First-principles data

A C atom (in C9H21HfO3; bonded to 3 H and C; one of 6 alike) of the adsorbed product of the step O-H* + Hf(OiPr)4 → O-Hf(OiPr)3* + iPrOH on hydroxylated m-HfO<sub>2</sub>(-111) with terminal and bridging OH coverages of 2.3 and 2.3 nm⁻² (surface concentration Γ = 0.76 nm⁻²) was studied in r²SCAN+rVV10 (remark: the product may have lower forms), where its length of the C–H bond equals 1.09 Å, its length of the C–C bond equals 1.51 Å and its vertical distance above the highest heavy atom of the adsorbate-free surface equals 2.0 Å.
the B(OH)<sub>2</sub> + B(OH)<sub>2</sub> dissociation channel of the isolated B<sub>2</sub>(OH)<sub>4</sub> molecule (parent molecule: tetrahydroxydiboron) was studied in B2GP-PLYP-D3(BJ)//ωB97X-D3(BJ) (remark: not checked against measurements), where its D_0 equals 4.30 eV.
Within ωB97M-V//r²SCAN+rVV10, SiH2I2 adsorbed on bare α-Al2O3(0001) (coverage 0.73 per nm², intact) (remark: not checked against measurements; at best metastable, as a reacted form is lower in r2SCAN+rVV10) is found to have an adsorption energy E<sub>ads</sub> (negative = exothermic) of -1.30 eV.
Within r²SCAN + Boltzmann transport with a constant mean free path, Zr2CuSi4 (space group Cmcm) (r2SCAN structure, axes c < a < b) (remark: this method missed its lab check; a component's sign depends on the scattering that is assumed; so anisotropic that a polycrystal's value can lie far from the mean) is found to have a weak-field ordinary Hall coefficient at 295 K with the magnetic field along the a axis of 9.15 ×10⁻¹⁰ m³/C, an ordinary Hall effect (OHE) coefficient in a weak b-axis magnetic field at 295 K (negative for electrons) of 1.18 ×10⁻¹⁰ m³/C, a low-field ordinary Hall coefficient R<sub>H</sub> at 295 K for B ∥ c of 11.7 ×10⁻¹⁰ m³/C and a direction-averaged ordinary low-field Hall coefficient R<sub>H</sub> at 295 K (negative for electrons) of 7.33 ×10⁻¹⁰ m³/C.
An In atom (neighbours O at 2.12, 2.13, 2.16, 2.35 and 2.48 Å; H at 1.88 Å; nearest metal Ga at 3.08 Å; 1.88 Å from the defect) at interstitial H (charge -1; as H on metal; nearest metals In at 1.9 Å, Ga at 2.0 Å, Zn at 2.6 Å, Ga at 3.1 Å and Zn at 3.4 Å) in amorphous InGaZnO<sub>4</sub> was studied in r²SCAN ΔSCF (remark: not checked against measurements; a learned potential made the glass; usually not the lowest form at this charge; without the cell's charged background, about 0.2 eV higher per unit of positive charge), where its ΔBE(In 3d) relative to the In mean in the defect-free film equals -0.04 eV.
Within HSE06 hybrid DFT, YPdZn (space group P-62m, #189) (at the r2SCAN equilibrium geometry) is found to have a G/A (ballistic) across (0001) of 0.640 ×10¹⁵ S/m², a G/A (ballistic) across (10-10) of 0.385 ×10¹⁵ S/m², a G/A (ballistic) across (11-20) of 0.378 ×10¹⁵ S/m² and a G/A (ballistic) across (10-11) of 0.624 ×10¹⁵ S/m².
Within HSE06 on r²SCAN geometries (VASP), substitutional Al on the In site at the (111) intrinsic stacking fault in InP (space group F-43m, #216) (in the q = 0 charge state) (remark: not checked against measurements) is found to have a segregation energy at the site closest to the fault plane (negative = bound) of 0.010 eV and a ΔE<sub>seg</sub> (most favorable site near the fault, negative = segregation favored) of -0.004 eV.
An In atom (neighbours O at 2.03, 2.09, 2.11, 2.26 and 2.28 Å; nearest metal In at 2.99 Å; 2.39 Å from the defect) at interstitial H (charge +1; as a hydroxyl; nearest metals In at 2.4 Å, Zn at 2.5 Å, In at 2.6 Å, Zn at 2.9 Å and In at 3.2 Å) in indium zinc oxide (amorphous, 5 In per 1 Zn) was studied in LAK ΔSCF on r²SCAN geometries (remark: not checked against measurements; a learned potential made the glass; without the cell's charged background, about 0.2 eV higher per unit of positive charge), where its ΔBE(In 3d) relative to the In mean in the defect-free film equals 0.27 eV.
The reaction P-O + NH3 → P-NH2 + H-O of one molecule with one P-O bond in P-doped silica glass (PSG, atomic P/Si = 1/8, Si<sub>32</sub>P<sub>4</sub>O<sub>74</sub> supercell) (local environment of one typical 1.55 Å bond: 4 O around the attacked P, 1 P and 1 Si around the departing O, with a 147° bond angle at the latter) was studied in r²SCAN+rVV10 (remark: barely checked against measurements; the glass is a bond-switching model; probably about 0.2 eV too low, to judge by coupled cluster on molecules), where its barrier height ΔE‡ relative to the infinitely separated molecule and glass equals 1.52 eV and its activation energy E<sub>a</sub> from the lowest-energy pre-reaction state at the bond equals 1.91 eV.
Within rev-vdW-DF2//r²SCAN+rVV10, the etch reaction ZnO(s) + 2 HCl(g) + 2 CO(g) → ZnCl2(CO)2(g) + H2O(g) of solid ZnO (space group P63mc) (remark: only r2SCAN+rVV10 has a lab check's verdict) is found to have an overall reaction energy, normalised to the number of atoms removed of -0.45 eV.
ZrO<sub>2</sub> in the antipolar Pbca structure, dual-substituted on the cation sublattice with 3.12% Sc and 3.12% Nb (unstressed, disorder represented by a single Zr<sub>30</sub>ScNbO<sub>64</sub> quasirandom cell) was studied in DFT (PBEsol) (remark: not checked against measurements), where its min(a<sub>pc</sub>, b<sub>pc</sub>, c<sub>pc</sub>) equals 5.014 Å, its intermediate pseudo-cubic cell parameter equals 5.066 Å and its longest pseudocubic lattice parameter equals 5.241 Å.
gaseous CFBr2⁻ (singlet, anion of: dibromofluoromethyl radical) was studied in ωB97X-D3(BJ), where its harm. freq. (mode 1/6, ascending) equals 124 1/cm, its harm. freq. (mode 2/6, ascending) equals 214 1/cm, its harm. freq. (mode 3/6, ascending) equals 282 1/cm, its harm. freq. (mode 4/6, ascending) equals 489 1/cm, its harm. freq. (mode 5/6, ascending) equals 525 1/cm and its harm. freq. (mode 6/6, ascending) equals 978 1/cm.
Within detailed balance with unit sticking on optB88-vdW//rev-vdW-DF2, C<sub>2</sub>H<sub>2</sub> adsorbed on the Mo(321) surface (remark: the same calculation in rev-vdW-DF2 missed its lab check on binding energies) is found to have a log10 of the desorption rate constant in s⁻¹ at 200 °C of -21.8, a log10 of the desorption rate constant in s⁻¹ at 300 °C of -15.0 and a log10 of the desorption rate constant in s⁻¹ at 400 °C of -10.3.
the reaction Ni(acac)* → Ni(CH3C(O)CHC(CH2)O)* + H* on Si-terminated NiSi2(111) (acac: acetylacetonate) was studied in rev-vdW-DF2 (remark: this method missed its lab check; the barrier may be far too high, as the path may not begin at the reactant's lowest pose), where its E<sub>TS</sub> − E<sub>IS</sub>, with the adsorbed reactant as initial state equals 1.27 eV.
Within B2GP-PLYP-D3(BJ)//ωB97X-D3(BJ), I atom loss from gaseous InClI<sub>2</sub> to form InClI (remark: not checked against measurements) is found to have a D_0 of 2.59 eV.
Within PBEsol + Landauer transport, C at the Σ7 (111) twist grain boundary in fcc Cu (interstitial, 2.58 solute atoms per nm²) (remark: the same calculation in r2SCAN missed its lab check on pure metals' clean boundaries; the solute changed the boundary's structure; may not be converged) is found to have a Δγ<sub>GB</sub> (specific resistance change from the clean GB) of 0.281 fΩ m², a resistance-area product of 0.387 fΩ m², a R̄ of 30.1 % and a G/A (Landauer) of 0.7777 ×10¹⁵ S/m².